Calculated properties

Within r²SCAN, In2CuMnS4 (Fmm2, No. 42) is found to have a calculated Eg of 0.00 eV.

C7H3ClN2O2 (P-1) (+0.8% uniaxial strain along [010]) was studied in r2SCAN+D3(BJ), where its calculated Eg equals 2.86 eV.

Within HSEsol, CsTmO2 (R-3m, No. 166) (same cell size and shape as RbTmO2) is found to have a calculated Eg of 0.00 eV.

Cu4Hg2SiGeS4Se4 (P1) (-2.4% biaxial strain in the (010) plane, other dimensions held) was studied in HSE06, where its calculated Eg equals 1.22 eV.

C4H5NO4S (P-1, No. 2) (under biaxial strain of -1% in the (100) plane) was studied in HISS, where its calculated Eg equals 5.40 eV.

Within HSE06, K2MgCoH6 (P-3m1, No. 164) (under an applied pressure of 5 GPa) is found to have a calculated Eg of 0.00 eV.

PdSiP2 (Ima2, No. 46) (same cell size and shape as NiSiP2) was studied in SG4, where its calculated Eg equals 0.00 eV.

Within HSE06, Li2MnSiSe4 (I-42m, No. 121) (under biaxial strain of +0.75% in the (001) plane) is found to have a calculated Eg of 3.02 eV.